Simulation summary

Rh₄Mg₄Ca₅(001) surface (I4/m, #87), top layer Rh4Mg4Ca5, then Rh4Mg4Ca5 | DFT (r2SCAN) | electron work function: 3.11 eV